4H-SiC(0001), with one OH on each top Si atom, reaction O-H* + MoCl5 → O-MoCl4* + HCl, 0.98 nm² cell, gas at 10 Pa / transition-state theory on HSE06-D3(BJ)//r²SCAN+rVV10 (remark: r2SCAN+rVV10 missed its lab check on sticking probabilities; a higher saddle may lie on the way; on the hexagonally stacked one of this polytype's two terraces) / Arrhenius activation energy referenced to the adsorbed state at 250 °C 0.56 eV / log10 of the surface reaction rate constant relative to the adsorbed state, k in s⁻¹, T = 250 °C 5.1 / lg(k$_{rev}$/s⁻¹), T = 250 °C 2.9 / decadic logarithm of the reaction probability per incident molecule at 250 °C -7.0
amorphous Si3N4 with 4.3 NH2 and 4.3 NH per nm², reaction [C3H6Cl2Si]H* + RuO4 → [C3H6Cl2Si]ORuO2(OH)* at a full inhibitor layer of trichloro(propyl)silane (bound by Si(nPr)Cl3 + H* → SiC3H7Cl2* + HCl; 2.6 per nm²), less one molecule per cell,, 1.16 nm² cell, gas at 10 Pa / transition-state theory on r²SCAN+rVV10 (remark: not checked against measurements; from a constrained structure, not a true saddle; its edge-sharing tetrahedra may be unusually reactive; one patch of a glass that a learned potential made; the slab has a lower form; with estimated vibrations) / Arrhenius activation energy referenced to the adsorbed state at 250 °C 0.73 eV / log10 of the attempt frequency for reaction from the adsorbed state in s⁻¹ at 250 °C 11.4 / log10 of the surface reaction rate constant relative to the adsorbed state, k in s⁻¹, T = 250 °C 4.3 / lg(k$_{rev}$/s⁻¹), T = 250 °C 1.1 / log₁₀ of the forward reaction rate per surface site (s⁻¹) at 250 °C, back reaction ignored -2.0
bare C54-TiSi2(001), reaction Hf(NMe2)4 → C8H23HfN4* + H* (by C-H scission; Hf(NMe2)4 = tetrakis(dimethylamido)hafnium) at a full inhibitor layer of butanal (bound by butanal → C4H7O* + H*; 3.8 per nm²), less one molecule per cell,, 1.57 nm² cell, gas at 10 Pa / transition-state theory on optB88-vdW//r²SCAN+rVV10 (remark: not checked against measurements; the inhibitors move aside, over an unknown barrier; the slab has a lower form; with estimated vibrations) / Arrhenius activation energy referenced to the adsorbed state at 250 °C 1.31 eV / log10 of the surface reaction rate constant relative to the adsorbed state, k in s⁻¹, T = 250 °C -4.5 / decadic logarithm of the reaction probability per incident molecule at 250 °C -11.1
bare ruthenium(0001), reaction Ti(NMe2)4 → C8H23N4Ti* + H* (by C-H scission; Ti(NMe2)4 = tetrakis(dimethylamido)titanium) at a full inhibitor layer of aniline (bound by aniline → C6H6N* + ½ H2; 1.9 per nm²), less one molecule per cell,, 1.57 nm² periodic slab, gas held at 10 Pa / transition-state theory on rev-vdW-DF2//r²SCAN+rVV10 (remark: not checked against measurements; with estimated vibrations) / Arrhenius activation energy referenced to the adsorbed state at 250 °C 0.42 eV / log10 of the surface reaction rate constant relative to the adsorbed state, k in s⁻¹, T = 250 °C 9.0 / lg(k$_{rev}$/s⁻¹), T = 250 °C 3.7 / decadic logarithm of the reaction probability per incident molecule at 250 °C 0.0